Computed values

additional He atom in a-Ta4N5, average over simulation cells, zero-point energy not included
functional: RPBE on rescaled r2SCAN geometries
remark: not checked against measurements; a cell of the glass isn't fully settled; a learned potential made the glass
solution energy at the most stable site per atom, relative to He gas: 0.88 eV

fluorinated wurtzite ZnO (10-10) surface with an F coverage of 11.9 nm⁻², ligand transfer F* + BF2Cl → Cl* + BF3, which hands Cl to a top Zn atom (originally bonded to 4 F and 1 O), 1.34 nm² supercell
functional: r2SCAN+rVV10
remark: the surface is metastable, as it has a lower form
d_Cl-Zn (new bond, product): 2.29 Å

amorphous In-Zn oxide (In:Zn = 5:1), In atom (with a share of the trapped electrons; neighbours O at 2.16, 2.26, 2.28 and 2.29 Å; nearest metal In at 2.86 Å; 1.73 Å from the defect) at an O vacancy with one H 2.1 Å away (charge -1; as H on metal; the missing O was bonded to 3 In; the metals nearest to the vacant site are In at 1.7 Å, In at 1.8 Å, In at 2.2 Å, In at 3.6 Å and In at 3.9 Å)
functional: LAK on r2SCAN geometries
remark: such values missed their lab check, which had only other elements; a learned potential made the glass; the structure isn't a minimum in HSE06; metals trap two of the electrons, and in HSE06 such forms are almost never as stable as charge +1; the sign means little, as η is near 1
QCC C_Q for In-115: -175 MHz
electric-field-gradient (EFG) asymmetry η: 0.79

diamond-cubic Ge, complex formed by a monovacancy and fluorine in an interstitial position, at the measured lattice, charge -1, spin 1, about Cs symmetry, nucleus: Ge with 3 Ge at 2.45 to 2.50 Å and 1 F at 2.74 Å, with the most spin, mean of 2 alike
functional: r2SCAN on HSE06 geometries
remark: the ground state is unsure; probably depends on the cell's size; the isotropic part lacks core polarization
⁷³Ge Fermi contact hyperfine interaction: -110 MHz
⁷³Ge anisotropic hf coupling A_aniso (A∥ = A_iso + 2A_aniso): -7.12 MHz

amorphous In-Ga-Zn-O (In:Ga:Zn = 2:1:2), Ga atom (bonded to 4 O; to 5 O without the defect; 2.32 Å from the defect) at an O vacancy holding one H (charge +1; as H on metal; the missing O was bonded to 1 Ga and 3 Zn; nearest metals Zn at 2.0 Å, Zn at 2.2 Å, Ga at 2.3 Å, Zn at 2.7 Å and Zn at 3.3 Å)
functional: HSE06 on r2SCAN geometries
remark: such values missed their lab check; a learned potential made the glass
nuclear quadrupole coupling constant C_Q of ⁷¹Ga: 36.2 MHz

amorphous Ga-Zn oxide (Ga:Zn = 1:1), Ga atom (bonded to 5 O at 1.95 to 2.02 Å), defect-free, quenched sample 5
functional: LAK on r2SCAN geometries
remark: such values missed their lab check; a learned potential made the glass
nuclear quadrupole coupling constant C_Q of ⁷¹Ga: 16.8 MHz

gas-phase dissociation ScEt2(OH)⁻ (rearranged) → ScEt(OH)⁻ + C2H5
functional: ωB97M-V//ωB97X-D3(BJ)
remark: not checked against measurements
E_diss at 0 K: 2.37 eV

sapphire (Al2O3), complex formed by a silicon-for-aluminum substitution and a silicon-for-aluminum substitution, spin-1/2 center with charge -1 and roughly C3 symmetry
functional: PBEsol on HSE06 geometries
remark: this charge is never the stable one
total spin-up minus spin-down population of the Al atoms: 0.07 electrons
total spin-up minus spin-down population of the O atoms: 0.44 electrons
total spin-up minus spin-down population of the Si atoms: 0.49 electrons